DFT results

crystal & space group & system & functional & calculated electronic band gap [eV] \\
\hline
(1 1 0) Nb₂WCrC₂ surface & #99 & 8.9 Å thick & HISS & 0.0 \\
Hf3Ni4Ge2Si2 & Immm & - & DFT-r2SCAN & 0.0 \\